Calculated properties

GW (G₀W₀@r²SCAN) run on Hg2Mg2S3Se in Pmm2, on the lattice of Cd2Mg2S3Se finished: calculated E_gap = 2.0 eV
BEEF-vdW run on LuHBr2 in No. 194 finished: average electron effective mass = 0.85 m_0
MACE-MPA-0 (machine-learned potential) run on AgPdP in No. 216 finished: polycrystalline P-wave velocity = 3.993 km s⁻¹, shear sound speed (polycrystalline) = 1.653 km s⁻¹, Debye temperature derived from elastic moduli = 215.8 K
DFT (PBEsol) run on Al4PAsSb2 in Pmm2 finished: lowest zone-center optical phonon frequency (negative if imaginary) = 54.32 cm^-1
GFN1-xTB (tight binding) run on Al4P3As in No. 115 finished: second-order elastic constant C44 = 46.31 GPa, ν (Hill average) = 0.282, Vickers hardness predicted by an empirical model = 5.356 GPa, polycrystalline P-wave velocity = 6.618 km s⁻¹, shear sound speed (polycrystalline) = 3.647 km s⁻¹, Debye temperature derived from elastic moduli = 435.4 K
DFT (r2SCAN) run on HfZrAl2 in Amm2 finished: density of states within about 0.2 eV of the Fermi energy = 0.569 states/eV per atom, avg. Fermi velocity vF = 4.863 10⁵ m/s, unscreened plasma energy averaged over polarisation directions = 4.675 eV, directionally averaged resistivity–mean free path product = 12.60 10⁻¹⁶ Ω m²
DFT (LDA) run on MoAs in P63/mmc finished: density of states within about 0.2 eV of the Fermi energy = 0.480 states/eV per atom
DFT (PBEsol) run on HfCl4 in No. 141 finished: calculated E_gap = 2.9 eV